B2GP-PLYP-D3(BJ)//ωB97X-D3(BJ) run on gaseous GaMe2(NEt2), name: (diethylamido)dimethylgallium finished: IP_vert = 7.73 eV
CCSD(T)//ωB97X-D3(BJ) run on gaseous SrH, name: strontium monohydride (remark: not checked against measurements) finished: IP_vert = 5.30 eV, IE_ad = 5.28 eV, electron affinity (vertical) = 0.89 eV, electron affinity E(optimized neutral) − E(optimized anion) = 0.93 eV, negative-ion vertical detachment energy = 0.95 eV
ωB97M-V//ωB97X-D3(BJ) run on gaseous Sr(allyl), name: (allyl)strontium (remark: not checked against measurements) finished: IP_vert = 4.92 eV, IE_ad = 4.87 eV, electron affinity (vertical) = 0.75 eV, electron affinity E(optimized neutral) − E(optimized anion) = 0.85 eV, negative-ion vertical detachment energy = 0.87 eV
B2GP-PLYP-D3(BJ)//ωB97X-D3(BJ) run on gaseous PbOF, name: fluorooxolead (remark: not checked against measurements) finished: IP_vert = 10.63 eV, electron affinity (vertical) = 2.76 eV, electron affinity E(optimized neutral) − E(optimized anion) = 3.04 eV, negative-ion vertical detachment energy = 3.43 eV
ωB97M-V//ωB97X-D3(BJ) run on gaseous SnEt2Cl2, name: dichlorodiethyltin (remark: not checked against measurements) finished: IP_vert = 9.86 eV, IE_ad = 9.10 eV, electron affinity E(optimized neutral) − E(optimized anion) = 1.12 eV, negative-ion vertical detachment energy = 2.78 eV
ωB97M-V//ωB97X-D3(BJ) run on gaseous Al(allyl)Me2, name: (allyl)dimethylaluminium (remark: not checked against measurements) finished: IP_vert = 8.61 eV, IE_ad = 7.76 eV
ωB97M-V//ωB97X-D3(BJ) run on gaseous PtCl(CO), name: carbonylchloroplatinum (remark: not checked against measurements) finished: IP_vert = 10.25 eV, IE_ad = 9.90 eV
ωB97M-V//ωB97X-D3(BJ) run on gaseous NiCl2, name: nickel dichloride (remark: not checked against measurements) finished: IP_vert = 11.49 eV, electron affinity (vertical) = 2.88 eV, electron affinity E(optimized neutral) − E(optimized anion) = 2.96 eV, negative-ion vertical detachment energy = 3.08 eV
PBE0-D3(BJ)//ωB97X-D3(BJ) run on gaseous GaF3, name: gallium trifluoride finished: IP_vert = 14.39 eV
B2GP-PLYP-D3(BJ)//ωB97X-D3(BJ) run on gaseous Nb(vinyl)F4, name: tetrafluoro(vinyl)niobium (remark: not checked against measurements) finished: IP_vert = 11.10 eV, IE_ad = 9.78 eV, electron affinity (vertical) = 1.05 eV, electron affinity E(optimized neutral) − E(optimized anion) = 1.72 eV, negative-ion vertical detachment energy = 2.20 eV
r2SCAN-D4//ωB97X-D3(BJ) run on gaseous VOCl2, name: dichlorooxovanadium (remark: not checked against measurements) finished: IP_vert = 9.85 eV, IE_ad = 9.56 eV, electron affinity (vertical) = 2.24 eV, electron affinity E(optimized neutral) − E(optimized anion) = 2.57 eV, negative-ion vertical detachment energy = 2.89 eV
ωB97M-V//ωB97X-D3(BJ) run on gaseous Sc(SH)3, name: tris(sulfanyl)scandium (remark: not checked against measurements) finished: IP_vert = 10.03 eV, IE_ad = 9.06 eV, electron affinity (vertical) = 1.24 eV, electron affinity E(optimized neutral) − E(optimized anion) = 1.59 eV, negative-ion vertical detachment energy = 1.83 eV
ωB97M-V//ωB97X-D3(BJ) run on gaseous Si(NHtBu), name: (tert-butylamido)silicon (remark: not checked against measurements) finished: IP_vert = 6.22 eV, IE_ad = 6.05 eV
r2SCAN-D4//ωB97X-D3(BJ) run on gaseous CuF, name: copper monofluoride (remark: the double hybrid and the other functionals disagree) finished: IP_vert = 10.37 eV
PBE0-D3(BJ)//ωB97X-D3(BJ) run on gaseous C6F14, name: perfluorohexane finished: IP_vert = 11.95 eV, IE_ad = 11.29 eV
CCSD(T)//ωB97X-D3(BJ) run on gaseous WO2Cl2, name: dichlorodioxotungsten (remark: not checked against measurements) finished: IP_vert = 11.90 eV, IE_ad = 11.60 eV, electron affinity (vertical) = 1.43 eV, electron affinity E(optimized neutral) − E(optimized anion) = 2.15 eV, negative-ion vertical detachment energy = 2.75 eV
ωB97M-V//ωB97X-D3(BJ) run on gaseous SiMeI3, name: triiodo(methyl)silane (remark: not checked against measurements) finished: IP_vert = 9.37 eV, adiabatic ionisation energy to the rearranged cation = 9.02 eV, electron affinity (vertical) = 0.11 eV, electron affinity E(optimized neutral) − E(optimized anion) = 1.30 eV, negative-ion vertical detachment energy = 2.44 eV
CCSD(T)//ωB97X-D3(BJ) run on gaseous GaMe(vinyl), name: methyl(vinyl)gallium (remark: not checked against measurements) finished: IP_vert = 7.08 eV, IE_ad = 6.02 eV, electron affinity (vertical) = 0.72 eV, electron affinity E(optimized neutral) − E(optimized anion) = 1.20 eV, negative-ion vertical detachment energy = 1.53 eV
r2SCAN-D4//ωB97X-D3(BJ) run on gaseous SiCl3Br, name: bromotrichlorosilane (remark: this method's mean absolute error is over its lab check's limit) finished: IP_vert = 10.71 eV
PBE0-D3(BJ)//ωB97X-D3(BJ) run on gaseous TiCl4, name: titanium tetrachloride finished: IP_vert = 11.47 eV
ωB97M-V//ωB97X-D3(BJ) run on gaseous SiCl2(PH3), name: dichloro(phosphine)silicon (remark: not checked against measurements) finished: IP_vert = 8.63 eV, IE_ad = 7.93 eV, adiabatic electron affinity EA_ad (anion fragments into a weakly bound complex) = 0.98 eV, anion vertical detachment energy (anion consists of loosely bound fragments) = 1.44 eV
CCSD(T)//ωB97X-D3(BJ) run on gaseous SbO2(OH), name: hydroxodioxoantimony (remark: not checked against measurements) finished: IP_vert = 11.45 eV, IE_ad = 10.94 eV, electron affinity (vertical) = 1.51 eV, electron affinity E(optimized neutral) − E(optimized anion) = 2.84 eV, negative-ion vertical detachment energy = 3.87 eV
ωB97M-V//ωB97X-D3(BJ) run on gaseous GaH(NH2), name: amidohydridogallium (remark: not checked against measurements) finished: IP_vert = 7.97 eV, IE_ad = 6.75 eV, electron affinity (vertical) = 0.75 eV, electron affinity E(optimized neutral) − E(optimized anion) = 1.22 eV, negative-ion vertical detachment energy = 1.56 eV
ωB97M-V//ωB97X-D3(BJ) run on gaseous Si(SiCl3), name: (trichlorosilyl)silicon (remark: not checked against measurements) finished: IP_vert = 7.63 eV, adiabatic ionisation energy to the rearranged cation = 7.24 eV, electron affinity (vertical) = 1.27 eV, electron affinity E(optimized neutral) − E(optimized anion) = 2.34 eV, negative-ion vertical detachment energy = 2.72 eV
PBE0-D3(BJ)//ωB97X-D3(BJ) run on gaseous Cu(OH), name: hydroxocopper (remark: not checked against measurements) finished: IP_vert = 9.18 eV, IE_ad = 9.14 eV, electron affinity (vertical) = 0.99 eV, electron affinity E(optimized neutral) − E(optimized anion) = 1.02 eV, negative-ion vertical detachment energy = 1.10 eV
ωB97M-V//ωB97X-D3(BJ) run on gaseous Sn(NH2)3, name: triamidotin (remark: not checked against measurements) finished: IP_vert = 7.56 eV, electron affinity (vertical) = 1.39 eV, electron affinity E(optimized neutral) − E(optimized anion) = 2.00 eV, negative-ion vertical detachment energy = 2.40 eV
B2GP-PLYP-D3(BJ)//ωB97X-D3(BJ) run on gaseous SiH2(OMe)2, name: dimethoxysilane (remark: not checked against measurements) finished: IP_vert = 10.65 eV, IE_ad = 10.01 eV
B2GP-PLYP-D3(BJ)//ωB97X-D3(BJ) run on gaseous NiF(dmamp), name: (1-dimethylamino-2-methyl-2-propoxo)fluoronickel (remark: not checked against measurements; an electronic state is unsure) finished: IP_vert = 9.25 eV
r2SCAN-D4//ωB97X-D3(BJ) run on gaseous GeF4(py), name: tetrafluoro(pyridine)germanium (remark: not checked against measurements) finished: IP_vert = 10.60 eV, IE_ad (cation made up of loosely associated fragments) = 9.52 eV, electron affinity (vertical) = 0.67 eV, electron affinity E(optimized neutral) − E(optimized anion) = 1.40 eV, negative-ion vertical detachment energy = 1.94 eV
CCSD(T)//ωB97X-D3(BJ) run on gaseous GeMe2Br, name: bromodimethylgermanium (remark: not checked against measurements) finished: IP_vert = 7.91 eV, IE_ad = 6.88 eV, electron affinity (vertical) = 1.35 eV, electron affinity E(optimized neutral) − E(optimized anion) = 2.17 eV, negative-ion vertical detachment energy = 2.78 eV
r2SCAN-D4//ωB97X-D3(BJ) run on gaseous MoO2(Me-amd)2, name: bis(N,N'-dimethylacetamidinato)dioxomolybdenum (remark: not checked against measurements) finished: IP_vert = 7.27 eV, IE_ad = 7.16 eV, adiabatic electron affinity EA_ad (anion undergoes rearrangement) = 0.74 eV, vertical detachment energy of the rearranged negative ion = 1.48 eV
B2GP-PLYP-D3(BJ)//ωB97X-D3(BJ) run on gaseous Ti(NH2)2(NMe2), name: diamido(dimethylamido)titanium (remark: not checked against measurements) finished: IP_vert = 5.93 eV, IE_ad = 5.86 eV